First-principles data

Cs3Ti2Cl9 (P63/mmc, no. 194) was studied in r2SCAN+rVV10, where its largest site-resolved magnetic moment equals 0.73 Bohr magnetons, its μ_0M_s equals 0.00 T and its ferromagnetic stabilization energy relative to the lowest competing magnetic order equals -114 meV per magnetic atom.
Within r2SCAN+U+rVV10, VTcBr2Cl4 (C2, no. 5) is found to have a largest site-resolved magnetic moment of 2.34 Bohr magnetons, a μ_0M_s of 0.00 T and a ferromagnetic stabilization energy relative to the lowest competing magnetic order of -59.3 meV per magnetic atom.
Li2FeO3 (R-3c) was studied in DFT (r2SCAN), where its largest site-resolved magnetic moment equals 3.13 Bohr magnetons, its μ_0M_s equals 0.00 T, its magnitude of the spin polarisation P at the Fermi energy equals 0.0 % and its ferromagnetic stabilization energy relative to the lowest competing magnetic order equals -24 meV per magnetic atom.
CrV3O5F (P1) was studied in r2SCAN+rVV10, where its largest site-resolved magnetic moment equals 2.31 Bohr magnetons, its μ_0M_s equals 0.00 T and its ferromagnetic stabilization energy relative to the lowest competing magnetic order equals -50 meV per magnetic atom.
Gd6Mg2Zn (Immm) was studied in DFT-PBE, where its largest site-resolved magnetic moment equals 7.26 Bohr magnetons, its μ_0M_s equals 0.00 T, its magnitude of the spin polarisation P at the Fermi energy equals 0.0 % and its ferromagnetic stabilization energy relative to the lowest competing magnetic order equals -6 meV per magnetic atom.
Mn5As2O12 (R-3, no. 148) was studied in DFT (r2SCAN), where its largest site-resolved magnetic moment equals 4.17 Bohr magnetons, its μ_0M_s equals 0.00 T and its ferromagnetic stabilization energy relative to the lowest competing magnetic order equals -69 meV per magnetic atom.
PbMn2O4 (P-1) was studied in r2SCAN+U+rVV10, where its largest site-resolved magnetic moment equals 3.30 Bohr magnetons, its μ_0M_s equals 0.00 T and its ferromagnetic stabilization energy relative to the lowest competing magnetic order equals -82 meV per magnetic atom.
Within DFT (r2SCAN), SrLaMgOsO6 (R3, no. 146) is found to have a largest site-resolved magnetic moment of 1.33 Bohr magnetons, a μ_0M_s of 0.00 T and a ferromagnetic stabilization energy relative to the lowest competing magnetic order of -40 meV per magnetic atom.